First-principles data

| Compound | Symmetry | System | Theory | Volume [Å3/atom] |
|---|---|---|---|---|
| Sc3S2 | R-3m, No. 166 | uniaxial [0001] strain of +1.2% | DFT-LDA | 18.4 |
| Ti6Ga2O | Fm-3m, No. 225 | - | HSE06 hybrid DFT | 14.6 |
| Pd2GaAl2 | P-3m1, No. 164 | - | HSE06 hybrid DFT | 16.0 |
| HgPb3Se4 | P-43m, No. 215 | - | PET-OMAD-S (machine-learned potential) | 36.1 |